Calculated properties

Measurements on CsF (Fm-3m) find a = 6.01 Å (cF8) and a density of 4.64 g/cm³ (single crystal). According to r2SCAN, rock-salt CsF (space group Fm-3m) has a lattice constant a of 6.014 Å, a density of 4.639 g/cm³ and a mean distance to the nearest neighbour of 3.007 Å.
At the PBE level, orthorhombic ZrTi2Zn2Sn2 (space group Fmmm) (-1% (010) biaxial strain) shows a lattice constant a of 5.541 Å, a lattice constant b of 9.628 Å, a lattice constant c of 9.682 Å, a density of 7.140 g/cm³, a mean distance to the nearest neighbour of 2.737 Å and a shortest distance from Ti to its first shell of neighbours of 2.770 Å.